Q: What does PBEsol give for ZnLaPt2 (space group P4/mmm)?
A: The density ρ is 13.24 g/cc, the mean nearest-neighbor separation is 2.801 Å, the lattice parameter a is 3.352 Å, the length of lattice vector c is 6.634 Å and the average distance from the La site to its 12 nearest neighbors is 3.165 Å.

Task: estimate the PBEsol result for RuSb4 (space group P-1).
Answer: density ρ 7.765 g/cc, mean nearest-neighbor separation 2.631 Å, lattice parameter a 5.667 Å, b lattice parameter 8.144 Å, length of lattice vector c 8.876 Å and average distance from the Sb site to its 4 nearest neighbors 2.777 Å

Task: estimate the PBEsol result for HfZrMo4N6 (space group C2/m).
Answer: density ρ 9.635 g/cc, mean nearest-neighbor separation 2.123 Å, lattice parameter a 10.05 Å, b lattice parameter 4.347 Å, length of lattice vector c 6.109 Å and conventional unit cell angle β 107.7 deg

Q: What does PBE+D3(BJ) give for WSTe (space group R3m)?
A: The density ρ is 9.345 g/cc, the mean nearest-neighbor separation is 2.523 Å, the lattice parameter a is 3.324 Å, the length of lattice vector c is 19.13 Å and the average distance from the W site to its 6 nearest neighbors is 2.572 Å.

Q: What does PBE give for TiCoGa5 (space group P4/mmm)?
A: The density ρ is 6.986 g/cc, the mean nearest-neighbor separation is 2.538 Å, the lattice parameter a is 4.080 Å, the length of lattice vector c is 6.502 Å and the average distance from the Ti site to its 12 nearest neighbors is 2.834 Å.

Task: estimate the r²SCAN+D3(BJ) result for GaAuO2 (space group P4/mmm).
Answer: density ρ 9.514 g/cc, mean nearest-neighbor separation 2.063 Å, lattice parameter a 3.740 Å, length of lattice vector c 3.726 Å and average distance from the Ga site to its 4 nearest neighbors 1.870 Å

Task: estimate the PBE result for SnGeO4 (space group F-43m).
Answer: density ρ 2.806 g/cc, mean nearest-neighbor separation 1.768 Å, lattice parameter a 8.455 Å and average distance from the Sn site to its 4 nearest neighbors 1.924 Å

Q: What does PBE give for CoRh (space group R-3m)?
A: The density ρ is 10.59 g/cc, the mean nearest-neighbor separation is 2.596 Å, the lattice parameter a is 2.641 Å, the length of lattice vector c is 12.61 Å and the average distance from the Rh site to its 12 nearest neighbors is 2.619 Å.

Task: estimate the PBE result for LuGaAl2O6 (space group R3).
Answer: density ρ 6.508 g/cc, mean nearest-neighbor separation 1.930 Å, lattice parameter a 5.107 Å, length of lattice vector c 13.38 Å and average distance from the Ga site to its 6 nearest neighbors 2.048 Å

Task: estimate the PBEsol result for L10 GaMn (alternating spin-up and spin-down (110) planes).
Answer: density ρ 7.911 g/cc and mean nearest-neighbor separation 2.631 Å

Q: What does r2SCAN give for ZnSn4S5 (space group I4/mmm)?
A: The density ρ is 4.688 g/cc, the mean nearest-neighbor separation is 2.488 Å, the lattice parameter a is 4.068 Å, the length of lattice vector c is 29.98 Å and the average distance from the S site to its first coordination shell is 2.842 Å.

Task: estimate the PBE+D3(BJ) result for Zr2Hf3Se6Te4 (space group P3m1).
Answer: density ρ 7.275 g/cc, mean nearest-neighbor separation 2.741 Å, lattice parameter a 3.769 Å, length of lattice vector c 31.58 Å and average distance from the Zr site to its 6 nearest neighbors 2.824 Å

Q: What does PBEsol give for Hf3NbN4 (space group Cmmm)?
A: The density ρ is 12.69 g/cc, the mean nearest-neighbor separation is 2.225 Å, the lattice parameter a is 6.334 Å, the b lattice parameter is 8.950 Å, the length of lattice vector c is 3.159 Å and the average distance from the Hf site to its 6 nearest neighbors is 2.230 Å.

Task: estimate the PBE result for Al3GaIn2N6 (space group P31m) (P31m configuration, 33% heteroatomic pairs).
Answer: density ρ 5.128 g/cc, mean nearest-neighbor separation 1.953 Å, lattice parameter a 5.683 Å and length of lattice vector c 10.75 Å

Q: What does PBEsol give for CoIrRu2CuAl5 (space group Pm)?
A: The density ρ is 8.440 g/cc, the mean nearest-neighbor separation is 2.514 Å, the lattice parameter a is 6.518 Å, the b lattice parameter is 2.976 Å, the length of lattice vector c is 6.611 Å and the conventional unit cell angle β is 91.21 deg.

Q: What does PBE give for Mg5S2Se3 (space group I-4m2)?
A: The density ρ is 2.771 g/cc, the mean nearest-neighbor separation is 2.526 Å, the lattice parameter a is 4.157 Å, the length of lattice vector c is 29.31 Å and the average distance from the Mg site to its 4 nearest neighbors is 2.544 Å.

Task: estimate the PBEsol result for In2ZnSe4 (space group Ama2).
Answer: density ρ 5.457 g/cc, mean nearest-neighbor separation 2.519 Å, lattice parameter a 8.046 Å, b lattice parameter 8.032 Å and length of lattice vector c 11.51 Å
In the lab, In2ZnSe4 (defect chalcopyrite, I-4) shows a density of 5.44 g/cm³.

Q: What does PBE give for AuGa2AlP4 (space group Pm)?
A: The density ρ is 4.803 g/cc, the mean nearest-neighbor separation is 2.376 Å, the lattice parameter a is 6.536 Å, the b lattice parameter is 3.852 Å, the length of lattice vector c is 6.690 Å and the conventional unit cell angle β is 90.25 deg.

Task: estimate the PBE result for CdSn2S3 (space group P-3m1).
Answer: density ρ 5.216 g/cc, mean nearest-neighbor separation 2.849 Å, lattice parameter a 4.073 Å, length of lattice vector c 9.883 Å and average distance from the Cd site to its 6 nearest neighbors 2.788 Å

Task: estimate the LDA result for PbBaH4 (space group P-6m2).
Answer: density ρ 7.112 g/cc, mean nearest-neighbor separation 2.447 Å, lattice parameter a 4.142 Å, length of lattice vector c 5.478 Å and average distance from the Ba site to its 3 nearest neighbors 2.391 Å

Task: estimate the PBEsol result for SnCuIn2 (space group Fm-3m).
Answer: density ρ 7.716 g/cc, mean nearest-neighbor separation 3.065 Å, lattice parameter a 7.078 Å and average distance from the In site to its 8 nearest neighbors 3.065 Å

Task: estimate the rVV10 result for ZnSiP2 (space group P3m1).
Answer: density ρ 3.259 g/cc, mean nearest-neighbor separation 2.277 Å, lattice parameter a 3.806 Å, length of lattice vector c 6.314 Å and average distance from the Zn site to its 3 nearest neighbors 2.308 Å
In experiments on ZnSiP2 (chalcopyrite, I-42d), the density is 3.391 g/cm³ (X-ray).

Q: What does PBE give for Rb2PdCl4 (space group P4/mmm)?
A: The density ρ is 2.893 g/cc, the mean nearest-neighbor separation is 2.645 Å, the lattice parameter a is 7.349 Å, the length of lattice vector c is 4.455 Å and the average distance from the Rb site to its 8 nearest neighbors is 3.433 Å.
Experiment gives it a = 7.228, c = 4.34 Å (tetragonal).

Q: What does PBE give for BiPd (space group P63/mmc)?
A: The density ρ is 11.25 g/cc, the mean nearest-neighbor separation is 2.879 Å, the lattice parameter a is 4.321 Å, the length of lattice vector c is 5.756 Å and the average distance from the Pd site to its 8 nearest neighbors is 2.880 Å.
In experiments on it, the density is 11.88 g/cm³ (sobolevskite, X-ray density) and a = 4.23, c = 5.69 Å (sobolevskite).

Task: estimate the rev-vdW-DF2 result for ReTaS4 (space group P-6m2).
Answer: density ρ 7.428 g/cc, mean nearest-neighbor separation 2.435 Å, lattice parameter a 3.285 Å, length of lattice vector c 11.85 Å and average distance from the S site to its 3 nearest neighbors 2.435 Å

Q: What does PBEsol give for TiN (under uniaxial strain of +1% in the [110] direction)?
A: The density ρ is 5.501 g/cc, the mean nearest-neighbor separation is 2.099 Å, the minimum first-shell distance around N is 2.099 Å, the longest N–neighbour distance in the first coordination sphere is 2.109 Å and the strain averaged over the two transverse directions is -0.243 %.
When unstrained TiN (cubic, Fm-3m) is measured, the density is 5.4 g/cm³ (293 K).

Task: estimate the PBEsol result for Co2Si (space group I4/mmm).
Answer: density ρ 7.798 g/cc, mean nearest-neighbor separation 2.319 Å, lattice parameter a 2.701 Å, length of lattice vector c 8.518 Å and average distance from the Co site to its 10 nearest neighbors 2.465 Å
As measured, Co2Si (α (orthorhombic), Pnma) has a density of 7.42 g/cm³.

Q: What does PBE give for BaSrRuHfO6 (space group F-43m)?
A: The density ρ is 7.335 g/cc, the mean nearest-neighbor separation is 2.188 Å, the lattice parameter a is 8.162 Å and the average distance from the Hf site to its 6 nearest neighbors is 2.077 Å.

Q: What does PBE give for SnMn2NiO6 (space group R3) (remark: not the ground state)?
A: The density ρ is 5.852 g/cc, the mean nearest-neighbor separation is 1.996 Å, the lattice parameter a is 5.212 Å, the length of lattice vector c is 13.87 Å and the average distance from the Ni site to its 6 nearest neighbors is 2.094 Å.

Q: What does PBE give for C14 Cr2Ti?
A: The density ρ is 6.256 g/cc, the mean nearest-neighbor separation is 2.531 Å, the lattice parameter a is 4.880 Å, the length of lattice vector c is 7.818 Å and the average distance from the Cr site to its first coordination shell is 2.605 Å.
Measurements on it find a = 4.9, c = 7.927 Å (hexagonal, high-temperature form).

Q: What does rev-vdW-DF2 give for Ta2W2Se5Te3 (space group P3m1)?
A: The density ρ is 9.042 g/cc, the mean nearest-neighbor separation is 2.627 Å, the lattice parameter a is 3.461 Å, the length of lattice vector c is 26.69 Å and the average distance from the Ta site to its 6 nearest neighbors is 2.649 Å.

Q: What does PBEsol give for Ag3Sb (space group Pm-3m)?
A: The density ρ is 9.975 g/cc, the mean nearest-neighbor separation is 2.971 Å, the lattice parameter a is 4.201 Å and the average distance from the Ag site to its 12 nearest neighbors is 2.971 Å.
In the lab, Ag3Sb (phase not stated) shows a density of 9.88 g/cm³.